optB88-vdW on rev-vdW-DF2 geometries run on bare (111)-oriented platinum surface, ordered monolayer of the amine C8H19N (R-NH2 → RNH2*, R = octyl), 5 molecules per nm², 1 per cell (remark: this kind of calculation missed its lab check; such changes were mostly too negative; noisy by about 0.05 eV) finished: change in work function after coating (Δφ) = -3.69 eV
rev-vdW-DF2 run on pristine (101̄0) surface of wurtzite ZnO, ordered monolayer of the alcohol C8H18O (R-OH → RO* + H*, R = octyl, H* on a surface anion), 2.98 molecules per nm², 1 per cell (remark: this kind of calculation missed its lab check; such changes were mostly too negative) finished: ΔWF upon coating (vacuum-level offset, band bending not included) = -0.75 eV
optB88-vdW on rev-vdW-DF2 geometries run on bare Al(111), ordered monolayer of the thiol C11H24OS (R-SH → RS* + ½ H2, R = 11-hydroxyundecyl), 4.15 molecules per nm², 2 per cell (remark: this kind of calculation missed its lab check; such changes were mostly too negative; noisy by about 0.05 eV; a thicker slab binds a little more weakly) finished: change in work function after coating (Δφ) = -0.92 eV
BEEF-vdW on rev-vdW-DF2 geometries run on bare α-Al2O3(0001), ordered monolayer of the carboxylic acid C12H25NO2 (R-COOH → RCOO* + H*, R = 11-aminoundecyl, H* on a surface anion), 5.11 molecules per nm², 1 per cell (remark: this kind of calculation missed its lab check; such changes were mostly too negative) finished: ΔWF upon coating (vacuum-level offset, band bending not included) = -0.41 eV
r²SCAN+rVV10 on rev-vdW-DF2 geometries run on clean RuAl(110) surface, ordered monolayer of the alkyne C12H5F17 (R-C≡CH → RCC* + ½ H2, R = 1H,1H,2H,2H-perfluorodecyl), 2.66 molecules per nm², 1 per cell (remark: this kind of calculation missed its lab check; r2SCAN+rVV10's magnetism here may be an artefact; such changes were mostly too negative) finished: change in work function after coating (Δφ) = 0.60 eV
BEEF-vdW on rev-vdW-DF2 geometries run on bare (111)-oriented rhodium surface, ordered monolayer of the phosphonic acid C8H19O3P (R-PO(OH)2 → RPO3* + H2, R = octyl), 3.22 molecules per nm², 1 per cell (remark: this kind of calculation missed its lab check; such changes were mostly too negative) finished: change in work function after coating (Δφ) = -0.61 eV
rev-vdW-DF2 run on clean GaN(101̄0) surface, ordered monolayer of the phosphonic acid C2H7O3P (R-PO(OH)2 → RPO3H* + H*, R = ethyl, H* on a surface anion), 4.06 molecules per nm², 2 per cell (remark: this kind of calculation missed its lab check; such changes were mostly too negative; protons moved, so the layer isn't quite the equation's product) finished: ΔWF upon coating (vacuum-level offset, band bending not included) = 0.41 eV
r²SCAN+rVV10 on rev-vdW-DF2 geometries run on bare Au(111), ordered monolayer of the alkyne C8H6 (R-C≡CH → RCC* + ½ H2, R = phenyl), 3.92 molecules per nm², 2 per cell (remark: this kind of calculation missed its lab check; such changes were mostly too negative; without the herringbone reconstruction) finished: change in work function after coating (Δφ) = -1.77 eV
optB88-vdW on rev-vdW-DF2 geometries run on adsorbate-free rutile-type GeO₂(110), ordered monolayer of the thiol C10H5F17S (R-SH → RS* + H*, R = 1H,1H,2H,2H-perfluorodecyl, H* on a surface anion), 2.24 molecules per nm², 2 per cell (remark: this kind of calculation missed its lab check; sensitive to the slab's thickness; such changes were mostly too negative) finished: ΔWF upon coating (vacuum-level offset, band bending not included) = -0.80 eV
rev-vdW-DF2 run on adsorbate-free rutile-type TiO₂(110), ordered monolayer of the phosphonic acid C18H39O3P (R-PO(OH)2 → RPO3H* + H*, R = octadecyl, H* on a surface anion), 2.61 molecules per nm², 1 per cell (remark: this kind of calculation missed its lab check; sensitive to the slab's thickness; such changes were mostly too negative) finished: ΔWF upon coating (vacuum-level offset, band bending not included) = -1.19 eV
rev-vdW-DF2 run on bare (110)-oriented copper surface, ordered monolayer of the amine C4H11N (R-NH2 → RNH2*, R = butyl), 5.58 molecules per nm², 1 per cell (remark: this kind of calculation missed its lab check; such changes were mostly too negative; a thicker slab binds a little more weakly) finished: change in work function after coating (Δφ) = -2.70 eV
optB88-vdW on rev-vdW-DF2 geometries run on clean TiN(100) surface, ordered monolayer of the carboxylic acid C19H38O2 (R-COOH → RCOO* + ½ H2, R = octadecyl), 3.2 molecules per nm², 2 per cell (remark: this kind of calculation missed its lab check; such changes were mostly too negative; noisy by about 0.05 eV) finished: change in work function after coating (Δφ) = 0.21 eV